trigonal IrTe2 by r²SCAN+D4 => density 10.14 g/cm³, energy above competing phases 38 meV/atom, states at Fermi level 0.57 per eV per atom; vs observed: density 10.3 g/cm³ (X-ray density)
CdRh2O4 [Fd-3m], temperature: 300 by HSE06 hybrid DFT => lattice thermal conductivity along c at 300 K by the Boltzmann equation in HSE06 31.64 W/(m K)
Bi2TeS2 [Pnma] by r²SCAN+rVV10 => magnetic moment 0.00 μB per atom
Rb2SiS3 [C2/m, No. 12], element: Si by r²SCAN, harmonic => root-mean-square displacement of Si along one axis at 298 K by r2SCAN 0.128 Å
Co2ZnSi [P4/mmm], (102) surface, no spin by DFT (PBEsol) => work function 5.08 eV
strontium ruthenium zinc boride SrRu2Zn2B [P4/mmm, No. 123] by r2SCAN meta-GGA => density 7.15 g/cm³, energy above competing phases 30 meV/atom, cohesive energy 4.17 eV/atom, states at Fermi level 0.63 per eV per atom
CaAsP2 [P-1, No. 2] by r2SCAN meta-GGA => formation energy -0.72 eV per atom
Ba4SI3 [R-3m, No. 166] by r²SCAN+rVV10 => width of the clear window above the lowest plasmon 2.34 eV, width of the hyperbolic range of photon energy 0.00 eV, chroma C* 65, lightness L* 59, redness a* 16, yellowness b* 63
olivine-type Mg2SiS4 [Pnma] by an optimally tuned hybrid (PBE-based) => calculated excess of the least direct gap over the band gap, by the optimally tuned hybrid 0.00 eV, tuned share of exact exchange at short range 35.4 %, spread of the Wannier function that it's tuned on 1.92 Å²
Zr3Te2 [I4/mmm] by r2SCAN meta-GGA => width of the hyperbolic range of photon energy 0.00 eV, chroma C* 5, lightness L* 70, redness a* -2, yellowness b* -4, least plasma energy over polarisations 1.35 eV
Na2Zr(OH)6 [R3, No. 146] by r²SCAN+rVV10 => magnetic moment 0.00 μB per atom
AlGeP [R3m] by r2SCAN meta-GGA => lattice thermal conductivity in its best direction at 300 K by the Boltzmann equation in r2SCAN 54.81 W/(m K)